Computed values

Task: estimate the r2SCAN on HSE06 geometries result for In_Ga–Mn_Ga in alpha-GaN (charge 0, spin 2, about Cs symmetry, nucleus: Ga with 4 N at 1.94 Å, 3.26 Å from the atom with the most spin, mean of 2 alike).
Answer: ⁶⁹Ga quadrupole coupling constant 5.16 MHz and spin density integrated over the atom's Voronoi cell 0.008 electrons

Q: What does r2SCAN on HSE06 geometries give for W_In in ZnGaInO4 (P2/m) (Ga and Zn ordered in rows, charge +1, spin 1, on the In site with 6 O at a mean 2.19 Å, about C2h symmetry, nucleus: Ga with 5 O at 1.86 to 2.16 Å, 3.61 Å from the atom with the most spin, mean of 2 alike) (remark: sensitive to the k-mesh)?
A: The ⁶⁹Ga quadrupole coupling constant is 15.7 MHz and the spin density integrated over the atom's Voronoi cell is 0.002 electrons.

Q: What does hybrid DFT (HSE06) give for N on O's site next to interstitial Li in beta-Ga2O3 (C2/m) (charge +1, spin 1/2, on the O site with 3 Ga at a mean 1.87 Å, about C1 symmetry, nucleus: Ga with 3 O at 1.84 to 1.87 Å and 1 N at 1.89 Å, 1.89 Å from the atom with the most spin)?
A: The ⁶⁹Ga quadrupole coupling constant is 15.3 MHz, the EFG asymmetry parameter η is 0.46, the spin density integrated over the atom's Voronoi cell is -0.001 electrons, the PAW-sphere s spin population of the atom is -0.007 electrons, the Np↑ − Np↓ in the atom's PAW sphere is -0.010 electrons and the d contribution to the site's PAW-sphere spin magnetisation is 0.009 electrons.

Q: What does PBEsol on HSE06 geometries give for B_C–Ga_Si in 4H-SiC (4H polytype, charge -1, spin 1/2, on the hexagonal site of Si and the quasi-cubic site of C, about Cs symmetry, nucleus: Ga with 3 C at 1.98 Å and 1 B at 2.12 Å, part of the defect, 2.12 Å from the atom with the most spin)?
A: The ⁶⁹Ga quadrupole coupling constant is 31.1 MHz and the spin density integrated over the atom's Voronoi cell is 0.131 electrons.

Q: What does DD-PBE0 on HSE06 geometries give for Ga on In's site next to Mo on In's site in bixbyite In2O3 (Ia-3) (charge +1, spin 1, on the In site with 6 O at a mean 2.18 Å and the In site with 6 O at a mean 2.19 Å, about C1 symmetry, nucleus: Ga with 6 O at 2.00 to 2.24 Å, part of the defect, 3.35 Å from the atom with the most spin)?
A: The ⁶⁹Ga quadrupole coupling constant is 18.4 MHz and the spin density integrated over the atom's Voronoi cell is 0.010 electrons.

Q: What does PBEsol on HSE06 geometries give for Ga_Al–Zn_Al in w-AlN (charge +1, spin 1, about Cs symmetry, nucleus: Ga with 4 N at 1.92 to 1.98 Å, part of the defect, 4.93 Å from the atom with the most spin)?
A: The ⁶⁹Ga quadrupole coupling constant is 15.4 MHz and the spin density integrated over the atom's Voronoi cell is 0.004 electrons.